{"formula": "low-density amorphous InGaZnO4 (5.24 g/cm³)", "case": "Zn atom (bonded to 4 O at 1.89 to 2.10 Å), no defects, quench #3", "xc": "r²SCAN with semicore states", "remark": "such values missed their lab check; a learned potential made the glass", "C_Q (e²qQ/h) of ⁶⁷Zn [MHz]": 24.7}